Within WC, cubic Nb6TeSe [Pm-3] (remark: doubtful: it includes the strain energy of another functional's geometry) is found to have an E_mix (ref. Nb3Te and Nb3Se, both Pm-3n) of 17.49 meV/atom.